We ran r2SCAN on Cu6AlGe (space group P-6m2) and found that its resistivity at 300 K is 6.5 μΩ cm.
We ran PBEsol on MgIn2 (space group R32) and found that its resistivity at 300 K is 10.7 μΩ cm.
When Ru2Pt (space group R32) is calculated with PBEsol, the resistivity at 300 K is 21.2 μΩ cm.
We ran PBEsol on SrAg2Al (space group R3m) and found that its resistivity at 300 K is 17.2 μΩ cm.
We ran PBEsol on Ca2PdCuP2 (space group P-6m2) and found that its resistivity at 300 K is 21.7 μΩ cm.
When YCuP (space group P-6m2) is calculated with PBEsol, the resistivity at 300 K is 28.0 μΩ cm.
When PtPd3 (space group P-6m2) is calculated with r2SCAN, the resistivity at 300 K is 19.0 μΩ cm.
We ran PBEsol on V4Pt (space group R-3m) and found that its resistivity at 300 K is 27.7 μΩ cm.